Zr3TaS8 (R-3m) by optB88-vdW -> average DOS within approximately ±0.4 eV of the Fermi level 0.327 states/eV per atom
cubic Laves phase LaAl2 (Fd-3m), neutral La vacancy, 24-atom cell by optB88-vdW -> average DOS within approximately ±0.4 eV of the Fermi level 0.570 states/eV per atom
Ca2YCu2 (P4/mbm), Mn substituting for Cu, 1 in 12 by DFT-r2SCAN -> average DOS within approximately ±0.4 eV of the Fermi level 0.715 states/eV per atom, spin polarization near EF -4.32 %, maximum atom-resolved spin moment 4.119 μ_B
Ca2Pt3PdAl4 (P-4m2), neutral Pd vacancy, 40-atom cell by AM05 -> average DOS within approximately ±0.4 eV of the Fermi level 0.454 states/eV per atom
Ge1 Pt7 (Fm-3m, #225) by WC -> average DOS within approximately ±0.4 eV of the Fermi level 0.967 states/eV per atom
purple plague (AuAl2) (Fm-3m), Ga substituting for Al, 1 in 16 by DFT (LDA) -> average DOS within approximately ±0.4 eV of the Fermi level 0.291 states/eV per atom
N7 Ti4 Zr3 (R-3m, #166), carbon substitutional on nitrogen (site 4 of 4), 14.3% C by DFT-r2SCAN -> average DOS within approximately ±0.4 eV of the Fermi level 0.358 states/eV per atom
Fe4 Si4 Y3 (I-42m, #121), scandium substitutional on yttrium, 1 in 9 by DFT-HSE06 -> average DOS within approximately ±0.4 eV of the Fermi level 0.538 states/eV per atom
Au3Zn (P-6m2), Ga substituting for Zn, 1 in 9 by DFT-r2SCAN (remark: doubtful) -> average DOS within approximately ±0.4 eV of the Fermi level 0.333 states/eV per atom
C1 Hf2 N7 Zr6 (P-1, #2), titanium substitutional on zirconium (site 3 of 3), 1 in 12 by DFT-HSE06 -> average DOS within approximately ±0.4 eV of the Fermi level 0.269 states/eV per atom
Ir1 La1 Pd1 (Imma, #74) by DFT-HSE06 -> average DOS within approximately ±0.4 eV of the Fermi level 0.503 states/eV per atom, shear modulus (VRH average) 44.54 GPa, VRH-averaged elastic modulus E 121.5 GPa, polycrystalline Poisson's ratio ν (Hill average) 0.364, longitudinal wave velocity of the polycrystalline aggregate 4.058 km s⁻¹, S-wave velocity of the polycrystalline material 1.879 km s⁻¹
Heusler VRu2Ga by DFT-PBEsol -> average DOS within approximately ±0.4 eV of the Fermi level 0.317 states/eV per atom
Mg1 Pd1 Ti1 (P4/nmm, #129) by DFT-r2SCAN (remark: doubtful) -> average DOS within approximately ±0.4 eV of the Fermi level 0.496 states/eV per atom
Au1 Ir1 La3 (Cmcm, #63), neutral iridium antisite on the lanthanum site (4-fold site), 30-atom cell by DFT-HSE06 -> average DOS within approximately ±0.4 eV of the Fermi level 0.660 states/eV per atom
Y8IrZn2 (C2/m) by vdW-DF -> average DOS within approximately ±0.4 eV of the Fermi level 0.904 states/eV per atom
Cu1 In4 Pd1 (I422, #97), neutral missing copper atom, 24-atom cell by DFT-HSE06 -> average DOS within approximately ±0.4 eV of the Fermi level 0.359 states/eV per atom